With MACE-MPA-0 (machine-learned potential), we obtain for WMoO6 (C2/m) (remark: doubtful) a transverse elastic wave velocity in the polycrystal of 4.500 km/s and a Debye temperature from elastic constants of 613.6 K.
With DFT-r2SCAN, we obtain for TiSiO4 (Cmmm) a transverse elastic wave velocity in the polycrystal of 6.147 km/s and a Debye temperature from elastic constants of 973.6 K.